* Y2HfO5 (C2/c): r2SCAN meta-GGA mass density 6.65 g/cm3, cohesive energy 7.40 eV per atom